RhTeBr (Pnma)
functional: r2SCAN meta-GGA
share of the positive part of the expansion at 300 K that modes with a negative Grüneisen parameter cancel, by r2SCAN: 1 %
lowest thermal expansion in any direction at 300 K by r2SCAN: -0.7 10⁻⁶/K
highest thermal expansion in any direction at 300 K by r2SCAN: 40.5 10⁻⁶/K
thermal expansion along the least expanding axis at 300 K by r2SCAN: -0.7 10⁻⁶/K